Calculated properties

monolayer H-MoTe2 on a polar monolayer of α-In2Se3, 2×2 on √3×√3 cells, rotated by 30°, the polar layer strained to fit, the polar layer's dipole away from H-MoTe2, which lies on its sixfold side
functional: optB86b-vdW
remark: not checked against measurements; rough, as the gap is nearly or fully closed
interlayer binding energy Eb: 19.48 meV/Å²
interlayer distance between facing atomic planes: 3.480 Å

bare ruthenium(0001), reaction [C2H5S]* + HfCp(NMe2)3 → NMe2* + [C2H5S]Hf(C5H5)(NMe2)2 (HfCp(NMe2)3 = (cyclopentadienyl)tris(dimethylamido)hafnium) at a full inhibitor layer of ethanethiol (bound by EtSH → C2H5S* + ½ H2; 6.3 per nm²), less one molecule per cell,, 1.57 nm² supercell, gas pressure 10 Pa
functional: transition-state theory on r2SCAN+rVV10
remark: not checked against measurements; from a constrained structure, not a true saddle; with estimated vibrations
log10 of the forward prefactor in s⁻¹ at 250 °C, with the adsorbed state as the initial state: 8.4
common logarithm of the forward reaction rate coefficient (per second, from the adsorbed state) at 250 °C: -32.0

gas-phase dissociative ionization e⁻ + BMe2(OCH2CF3) → BMe(OCH2CF3)⁺ + CH3 + 2 e⁻
functional: PBE0-D3(BJ)//ωB97X-D3(BJ)
remark: not checked against measurements
thermochemical reaction threshold ΔE(0 K): 10.49 eV

diamond (C), interstitial H atom next to a native C interstitial, charge 0, spin 1/2, about Cs symmetry, nucleus: C with 4 C at 1.50 to 1.56 Å, 2.21 Å from the atom with the most spin, mean of 2 alike
functional: r2SCAN on HSE06 geometries
N↑ − N↓ in the atom's Voronoi cell: 0.032 electrons

pristine TiN (100) facet, Si atom (bonded to 2 H, and to Ti of the surface) of intact adsorbed SiH2I2, adsorbate coverage of 0.86 per nm²
functional: PBEsol ΔSCF on r2SCAN+rVV10 geometries
remark: not checked against measurements; partly dissociated, with a bond stretched by over 18%
EB(Si 2p3/2) + Φ(adsorbate-free surface) − EB(Si 2p3/2, Si bonded to 2 H and 2 I in SiH₂I₂ gas): -5.29 eV

silicon nitride wet-etch step in which water, aided by NH₃, cleaves the Si-N bond of the model cluster Si(NH₂)₂F-NHSiH₃ in aqueous solution, with 3 extra explicit water molecules and 1 M etchant, via an associative route other than the lowest route identified
functional: PBE0-D3(BJ)/SMD//B3LYP-D4
remark: this method missed its lab check; ωB97M-V's Si-N barriers are far below those from measured etch rates
ΔG‡ at 25 °C (maximum rise in G from the reactants or any prior minimum): 53.5 kJ mol⁻¹

OH- and H-passivated Si(100)-2×1 (one of each per dimer, OH lining one side of the row and H the other), F atom (bonded to Hf; one of 4 alike) of intact adsorbed HfF4, adsorbate coverage of 0.85 per nm²
functional: HSE06 ΔSCF on r2SCAN+rVV10 geometries
remark: its lab check passed, but had no case like this
F 1s binding energy (referenced to the vacuum level of the adsorbate-free surface, calibrated to one measured line): 689.38 eV

cubic InAs (F4̄3m), (112) antiphase boundary, translation state displaced in-plane from the ideal structure, arithmetic mean of two crystallographically distinct boundaries
functional: LDA on r2SCAN geometries
remark: not checked against measurements; the two boundaries charge each other, so it depends on their spacing
fault energy per unit area: 511 mJ/m²

bare TiN(100) versus amorphous SiO2 with 4.1 OH per nm², initial uptake of Mo(C6H6)2 after the inhibitor (dimethylamino)trimethylsilane (100 Pa; a layer with a one-molecule gap in each cell wherever it stays), precursor at 10 Pa
functional: transition-state theory on r2SCAN+rVV10 (no better than guessing on published processes)
remark: this method missed its lab check on sticking probabilities; first steps on ideal surfaces, not a film's selectivity; one patch of a glass that a learned potential made; the slab has a lower form; this approach missed its lab check on selectivity; uptake on SiO2 is rough
log₁₀ of the uptake-rate ratio of TiN(100) to SiO₂ at 150 °C: 14.7
log₁₀ of the uptake-rate ratio of TiN(100) to SiO₂ at 250 °C: 12.8

monoclinic InGaZnO₄ (P2/m), interstitial N atom, Ga and Zn ordered in rows, charge +2, spin 1/2, about Cs symmetry, nucleus: In with 6 O at 2.10 to 2.39 Å, 3.07 Å from the atom with the most spin, mean of 2 alike
functional: DD-PBE0 on HSE06 geometries
remark: the sign means little, as η is near 1
quadrupolar coupling constant CQ of ¹¹⁵In: 196 MHz

alpha-quartz SiO₂ (P3₂21), Bi incorporated on the Si sublattice, most stable configuration of each charge state
functional: HSE06
remark: not checked against measurements
trap level Et − Ev (+/0): 2.04 eV
rate of change with pressure of ET − EV for the (+1/0) level: 109 meV/GPa
d[EC − ε(+1/0)]/dP: -4 meV/GPa

O vacancy with 2 N in place of 2 O beside it near the interface of amorphous Al₂O₃ on amorphous InGa₃Zn₂O₈, 0.3 Å from interface 1 on the amorphous InGa₃Zn₂O₈ side
functional: HSE06
remark: one site in one model; this method missed its lab check
isotropic HFCC (14N) of the atom with the largest spin population, charge state +1: 27.5 MHz